Calculated properties

wurtzite GaN (P6_3mc), substitutional Rh impurity at the Ga site (RhGa), charge -1, spin 3/2, about C3v symmetry, nucleus: Ga with 4 N at 1.90 to 1.96 Å, 3.2 Å from the atom with the most spin, mean of 3 alike
functional: DD-PBE0 on HSE06 geometries
quadrupole coupling eQVzz/h of ⁶⁹Ga: -11.1 MHz
net spin on the atom (in its Voronoi cell): 0.007 electrons